Simulation summary

When SnC (R3m) is calculated with hybrid DFT (HSE06), the computed bandgap is 1.74 eV. We ran PET-OMat-S (machine-learned potential) on EuPtAs2 (Cmcm) and found that its average volume per atom is 21.8 Å³/atom. When K5Br4I (C2/m) is calculated with DFT (LDA), the computed bandgap is 3.54 eV. When NbHf3CN2 (Imm2) (uniaxial [001] strain of +1%) is calculated with DFT (PBEsol), the average volume per atom is 13.0 Å³/atom. We ran MACE-MPA-0 (machine-learned potential) on SnAuCo (I4/mmm) and found that its modulus of rigidity (Hill average) is 21.03 GPa, its E_VRH is 58.61 GPa, its C11 is 129.8 GPa, its C12 is 52.28 GPa, its C13 is 82.98 GPa and its C33 is 147.2 GPa. We ran sX-LDA on ZnSr2F6 (I4/mmm) and found that its computed minimum direct energy gap is 8.180 eV. When SnLiRbF6 (P312) is calculated with DFT (r2SCAN), the effective mass of electrons is 0.76 m0. We ran DFT (PBEsol) on Ag3TeSe4 (Cmmm) (uniaxial [001] strain of +0.5%) and found that its strain energy per atom is 0.092 meV atom⁻¹ and its uniaxial stress (+ tensile, − compressive) is 0.269 GPa. When IrPd2 (I4/mmm) is calculated with DFT (r2SCAN), the Θ_D (elastic) is 330.7 K. When Ba2NbMoO6 (Fm-3m) (at 20 GPa) is calculated with hybrid DFT (HSE06) (remark: not the ground state), the DOS within ~0.2 eV of E_F is 0.124 states/eV per atom, the spin polarization near E_F is 15.94 % and the maximum local spin moment is 0.069 Bohr magnetons. We ran PBEsol+D3(BJ) on SnBaF6 (Fm-3m) (under biaxial strain of +1.6% in the (111) plane, other dimensions fixed) and found that its computed minimum direct energy gap is 5.728 eV. We ran DFT (LDA) on Mg3Pt2Cd2 (R-3m) (on the lattice of Mg3Pt2In2) and found that its computed bandgap is 0.00 eV. When Ru4Hf3N7 (C2/m) is calculated with DFT (LDA), the DOS within ~0.4 eV of E_F is 0.594 states/eV per atom. We ran DFT (LDA) on TiHf2SiO8 (P2/m) (remark: doubtful: it includes the strain energy of another functional's geometry) and found that its formation energy per atom is -3.42 eV per atom. When NiLaSb (P6_3/mmc) is calculated with OFR2, the DOS within ~0.2 eV of E_F is 0.471 states/eV per atom. When RuInO3 (Pnma) is calculated with SevenNet-0 (machine-learned potential), the lowest q = 0 optical phonon frequency ν_opt (minus sign if imaginary) is 58.93 cm^-1. We ran DFT (LDA) on CdCa (Pnma) (remark: doubtful: it relaxed to a cell whose proportions differ from the given one's by over 8%) and found that its DOS within ~0.2 eV of E_F is 0.756 states/eV per atom. When Sn2VS4Se2 (C2/m) (with the lattice vectors of TaSn2S4Se2) is calculated with hybrid DFT (HSE06), the computed bandgap is 0.00 eV. When In2Bi2AgAu3 (Pmm2) is calculated with hybrid DFT (HSE06) (remark: doubtful: it includes the strain energy of another functional's geometry), the energy relative to the Pmmm ordering is -42.75 meV atom⁻¹. We ran DFT (PBEsol) on Ga5IrTi (P4/mmm) and found that its average volume per atom is 16.1 Å³/atom. When Cs4Cu2PBi (Amm2) is calculated with WC, the effective mass of electrons is 0.25 m0. Experimentally, unstrained GaAgS2 (chalcopyrite, I-42d) has a band gap of 2.75 eV. We ran hybrid DFT (HSE06) on GaAgS2 (R-3m) (shear strain of +1.5% between the [11-20] and [1-100] directions) and found that its computed minimum direct energy gap is 2.287 eV, its strain energy per atom is 0.472 meV atom⁻¹ and its shearing stress (τ) is 0.490 GPa. When Mn5Pt (Cmmm) (+3.38% shear strain between [001] and [100]) is calculated with DFT (r2SCAN), the DOS within ~0.4 eV of E_F is 0.780 states/eV per atom and the maximum local spin moment is 3.277 Bohr magnetons. When Si6H22N2O6P2 (P21/c) is calculated with r²SCAN+D3(BJ), the formation energy per atom is -0.57 eV per atom.